Simulation summary

Compound & Space group & Method & Result \\
\hline
LiCa2OsH6 & Fm-3m & DFT-r2SCAN & highest Γ-point phonon frequency without LO–TO splitting 1825 cm-1; lowest optical phonon frequency 142 cm-1; ν(H) for oscillation in unison with its own images 1086 cm-1 \\
KGeClF₂ & P2₁/m, No. 11 & r²SCAN+rVV10 & highest Γ-point phonon frequency without LO–TO splitting 559 cm-1; Raman shift of the strongest line from 120 to 400 cm⁻¹ 197 cm-1; absolute Raman efficiency of the dominant line in the 120–400 cm⁻¹ window 825.7 10⁻⁹ per cm and steradian; total Raman dS/dΩ (non-LO modes, 120–400 cm⁻¹) 1088.0 10⁻⁹ per cm and steradian; peak area of the strongest Raman mode in the 120–400 cm⁻¹ region normalized to the area of the entire spectrum 32 % \\
Rb₂SrP₂O₇ & C2/c, No. 15 & DFT-r2SCAN & highest Γ-point phonon frequency without LO–TO splitting 1138 cm-1; absolute Raman efficiency of the dominant line in the 120–400 cm⁻¹ window 6.6 10⁻⁹ per cm and steradian; total Raman dS/dΩ (non-LO modes, 120–400 cm⁻¹) 17.1 10⁻⁹ per cm and steradian; peak area of the strongest Raman mode in the 120–400 cm⁻¹ region normalized to the area of the entire spectrum 6 % \\
BeAl₂S₄ & I-42m, No. 121 & DFT-r2SCAN & highest Γ-point phonon frequency without LO–TO splitting 530 cm-1; Raman shift of the strongest line from 120 to 400 cm⁻¹ 233 cm-1; absolute Raman efficiency of the dominant line in the 120–400 cm⁻¹ window 333.2 10⁻⁹ per cm and steradian; total Raman dS/dΩ (non-LO modes, 120–400 cm⁻¹) 699.1 10⁻⁹ per cm and steradian; peak area of the strongest Raman mode in the 120–400 cm⁻¹ region normalized to the area of the entire spectrum 45 % \\
LuTaO₄ & I4₁/a, No. 88 & DFT-r2SCAN & highest Γ-point phonon frequency without LO–TO splitting 816 cm-1; Raman shift of the strongest line from 120 to 400 cm⁻¹ 325 cm-1; absolute Raman efficiency of the dominant line in the 120–400 cm⁻¹ window 180.1 10⁻⁹ per cm and steradian; total Raman dS/dΩ (non-LO modes, 120–400 cm⁻¹) 458.0 10⁻⁹ per cm and steradian; integrated intensity of the strongest Raman peak between 120 and 400 cm⁻¹ relative to the total above 50 cm⁻¹ (LO modes excluded) 17 % \\
ThTiGeO₆ & Cm, No. 8 & r²SCAN+rVV10 & highest Γ-point phonon frequency without LO–TO splitting 777 cm-1; Raman shift of the strongest line from 120 to 400 cm⁻¹ 178 cm-1; absolute Raman efficiency of the dominant line in the 120–400 cm⁻¹ window 143.8 10⁻⁹ per cm and steradian; total Raman dS/dΩ (non-LO modes, 120–400 cm⁻¹) 474.7 10⁻⁹ per cm and steradian; peak area of the strongest Raman mode in the 120–400 cm⁻¹ region normalized to the area of the entire spectrum 15 % \\
pyrite-type PtP₂ & Pa-3, No. 205 & DFT-r2SCAN & highest Γ-point phonon frequency without LO–TO splitting 508 cm-1; lowest optical phonon frequency 129 cm-1; phonon ω_rms 327 cm-1 \\
YAl₂C₂ & P-3m1, No. 164 & DFT-r2SCAN & highest Γ-point phonon frequency without LO–TO splitting 598 cm-1; lowest optical phonon frequency 225 cm-1; phonon ω_rms 412 cm-1 \\
MoReSi₄ & P4/mmm, No. 123 & DFT-r2SCAN & highest Γ-point phonon frequency without LO–TO splitting 433 cm-1; lowest optical phonon frequency 143 cm-1; phonon ω_rms 276 cm-1 \\
KNb(BO₃)₂ & R-3, No. 148 & DFT-r2SCAN & highest Γ-point phonon frequency without LO–TO splitting 1224 cm-1; Raman shift of the strongest line from 120 to 400 cm⁻¹ 395 cm-1; absolute Raman efficiency of the dominant line in the 120–400 cm⁻¹ window 160.7 10⁻⁹ per cm and steradian; total Raman dS/dΩ (non-LO modes, 120–400 cm⁻¹) 181.1 10⁻⁹ per cm and steradian; peak area of the strongest Raman mode in the 120–400 cm⁻¹ region normalized to the area of the entire spectrum 27 % \\
Sr₃HfBi₅ & P6₃/mcm, No. 193 & r²SCAN+rVV10 & highest Γ-point phonon frequency without LO–TO splitting 147 cm-1 \\
orthorhombic PbCl₂ & - & r²SCAN+rVV10 & highest Γ-point phonon frequency without LO–TO splitting 226 cm-1; Raman shift of the strongest line from 120 to 400 cm⁻¹ 165 cm-1; absolute Raman efficiency of the dominant line in the 120–400 cm⁻¹ window 473.3 10⁻⁹ per cm and steradian; total Raman dS/dΩ (non-LO modes, 120–400 cm⁻¹) 1200.0 10⁻⁹ per cm and steradian; peak area of the strongest Raman mode in the 120–400 cm⁻¹ region normalized to the area of the entire spectrum 34 % \\